Simulation summary

Crystal; Symmetry; Case; Theory; Mean density of states in a window of roughly ±0.4 eV centred on EF [states/eV per atom]
YCu4; Fmmm, #69; -; DFT (PBEsol); 0.453
HfTaC2; R-3m; neutral Ta-on-Hf antisite, 28-atom cell; WC; 0.277